compound, space group, case, theory, remark, result
Cu2NiMoO6, R3, on the lattice of Mn2NiMoO6, r2SCAN, -, density of states N(E) averaged over approximately EF ± 0.2 eV 0.703 states/eV per atom; spin polarization near the Fermi level 18.27 %; maximum spin magnetic moment on a single atom 1.516 μ_B
AlCo7, "Fm-3m, no. 225", -, PBEsol, -, density of states N(E) averaged over approximately EF ± 0.2 eV 1.321 states/eV per atom; spin polarization near the Fermi level -62.19 %; arithmetic mean of the Voigt and Reuss shear moduli 91.10 GPa; E_VRH 240.3 GPa; elastic stiffness constant C11 284.6 GPa; elastic stiffness constant C12 189.8 GPa
AuBa2P3Pd4, "P-4m2, no. 115", -, r2SCAN, -, density of states N(E) averaged over approximately EF ± 0.2 eV 0.490 states/eV per atom
Au4Mg3Nb, "P4/mmm, no. 123", -1% biaxial strain in the (001) plane, revTPSS, "doubtful: the k-mesh, or the interpolation on it, may be too coarse", density of states N(E) averaged over approximately EF ± 0.2 eV 0.423 states/eV per atom